Calculated properties

r2SCAN predicts that NiRhIr2 (C2/m) has a site moments (Ni) of 0.81 μB, a site moments (Rh) of 0.23 μB and a site moments (Ir) of 0.13 μB.
r2SCAN predicts that RbBiCu2F8 (I422) has a net magnetic moment of 0.00 μB/atom.